With rev-vdW-DF2//r²SCAN+rVV10, we obtain for the reaction WCl5 → WCl4* + Cl* on a-SiO2 with an OH site density of 4.1 sites/nm² (1.45 nm² cell) (remark: r2SCAN+rVV10 missed its lab check on barriers; one patch of a glass that a learned potential made; the slab has a lower form) an activation barrier (from the adsorbed state) of 2.92 eV and a transition-state energy (relative to the separated reactants) of 1.94 eV.